Computed values

HSE06 ΔSCF on r²SCAN geometries predicts that La on Hf's site next to N on O's site in HfZrO4 in Pc (polar orthorhombic phase, Hf and Zr in alternate (001) planes, charge 0, on the O site with 2 Hf at 2.12 to 2.24 Å and 2 Zr at 2.15 to 2.26 Å, atom: N with 1 O at 1.52 Å, 1 Hf at 2.14 Å, 2 Zr at 2.14 to 2.40 Å and 1 La at 2.50 Å, part of the defect) (remark: such values missed their lab check) has a N 1s BE shift referenced to the nitrogen-on-oxygen defect with charge -1 of 3.08 eV.

PBEsol ΔSCF on r²SCAN+rVV10 geometries gives an N atom (in C4H12HfN2; bonded to 2 C and Hf) of the adsorbed product of the step Hf(NMe2)3* → Hf(NMe2)2* + NMe2* (earlier: Hf(NMe2)4 dissociates at its bond to NMe2) on clean m-HfO2(-111) (areal coverage of 0.76 per square nanometer) (remark: not checked against measurements; the product may have lower forms) a N 1s BE shift from N attached to 2 C and one Hf in TDMAHf vapor of -0.17 eV.